DFT results

formula  system  method  remark  result
La-substituted wurtzite AlN (8.33% cation-site substitution)  (0001) film, +2% epitaxial strain, one Al44La4N48 SQS supercell, single-domain state  r²SCAN+rVV10  not checked against measurements  piezoelectric constant e33 1.92 C/m²; piezoelectric constant e31 -0.48 C/m²; piezoelectric constant e15 -0.30 C/m²; piezoelectric constant e31,f of a clamped film -1.17 C/m²
CH3NH2(a) → CH2NH2(a) + H(a) on the Si-terminated (10-12) face of TaSi2  -  harmonic transition-state theory on RPBE//rev-vdW-DF2  -  log10 of the forward rate constant in s⁻¹ (200 °C) -3.6; log10 of the forward rate constant in s⁻¹ (300 °C) -0.9; log10 of the forward rate constant in s⁻¹ (400 °C) 1.1; log10 of the backward rate constant in s⁻¹ (300 °C, per site at unit coverages) -0.9; log10 of the reaction probability per collision from the gas (300 °C) -14.8
the reaction MoO2Br2* → MoOBr2* + O* on Mo/N-terminated β-Mo2N(001)  -  rev-vdW-DF2  it probably has a faster way to split; further bonds break past the saddle  Mo-O distance in the transition state (breaking bond) 3.30 Å; magnitude of the transition state's imaginary frequency (rigid slab) 87 cm-1; net Bader charge on the adsorbate in the transition state -1.75 e; zero-point correction to the forward barrier -0.03 eV
a-SiOCN containing 11 at.% H (Si40O40N18C10H14 cell)  reaction Si-N + NH3 → Si-NH2 + H-N of one molecule with one Si-N bond, at a single typical bond 1.73 Å long, where the attacked Si has 2 Si–O, 1 Si–N and 1 Si–C bonds and the leaving N has 3 N–Si bonds, the reacting one at 116° and 118° to the others  r²SCAN+rVV10  the glass is a bond-switching model; the attacked bond doesn't fully break  zero-point correction to the reaction energy (from the free gas and the empty glass) 0.13 eV
amorphous InGaZnO4 of low density (5.24 g/cm³)  O atom (neighbours Zn at 1.96 Å (which has 4 O), Zn at 1.98 Å (4 O), In at 2.19 Å (6 O), In at 2.22 Å (4 O); 2.51 Å from the defect) at an O vacancy (charge 0; the missing O was bonded to 2 In and 1 Zn; nearest metals In at 1.6 Å, In at 1.7 Å, Zn at 2.2 Å, Ga at 3.2 Å and Zn at 3.3 Å)  r²SCAN with half a core hole  such values missed their lab check; a learned potential made the glass  shift of the onset of the O K-edge absorption (relative to the same atom without the defect) -0.45 eV; shift of the centroid of the O K-edge absorption (relative to the same atom without the defect) -0.26 eV
gas-phase ligand-exchange reaction MoO2Br2 + AlI3 → MoO2BrI + AlBrI2  -  ωB97X-D3(BJ)  -  Mo-Br distance (reacting bond in the first reactant) 2.38 Å; Mo-Br Mayer bond order (reacting bond in the first reactant) 1.03; Hirshfeld charge on the Mo in the first reactant 0.83 e; Al-I distance (reacting bond in the second reactant) 2.43 Å; Al-I Mayer bond order (reacting bond in the second reactant) 1.29; Hirshfeld charge on the Al in the second reactant 0.35 e
gas-phase dissociation BMe(NEtMe)⁺ → B(NEtMe) + CH3⁺  -  ωB97M-V//ωB97X-D3(BJ)  not checked against measurements  dissociation energy at 0 K 7.17 eV
Si-site-doped SiGe (F-43m) with 3.7×10²⁰ In atoms per cm³ (1.56% of that sublattice)  neutral dopants arranged periodically in an ordered alloy, cell fixed to the undoped r2SCAN cell  DFT-r2SCAN  the same calculation in HSE06 missed its lab check  change from spin-orbit coupling in the optical effective mass (undoped host with as many holes in rigid bands) 14 %